DFT results

YNiAsO (P4/nmm, no. 129) by isotropic Eliashberg theory in r²SCAN → superconducting temperature by isotropic Eliashberg theory in r2SCAN 2.1 K
hafnium iridium silicide (Hf2IrSi2) (P4/mbm, no. 127) by isotropic Eliashberg theory in r²SCAN → superconducting temperature by isotropic Eliashberg theory in r2SCAN 0.0 K